Computed values

At the rMS-RPBEl level, monoclinic Sc3Na2RbS6 [Cm, monoclinic] shows a calculated smallest direct gap of 2.693 eV. At the GW (G0W0 from HSE06) level, rhombohedral Zn3HgSeTe3 [R3m, rhombohedral] (same cell size and shape as HgZn3STe3) shows a calculated smallest direct gap of 1.005 eV.